Simulation summary

low-density amorphous structure of InGaZnO4 at 5.53 grams per cubic centimetre, Ga atom (bonded to 4 O; 2.51 Å from the defect) at interstitial H (charge +1; as a hydroxyl; nearest metals Zn at 2.4 Å, Ga at 2.5 Å, Ga at 2.5 Å, In at 2.6 Å and In at 3.0 Å) by r²SCAN (remark: such values missed their lab check; a learned potential made the glass) → ⁷¹Ga quadrupole coupling C_Q (eQV_zz/h) -27.0 MHz, quadrupolar asymmetry parameter η_Q 0.81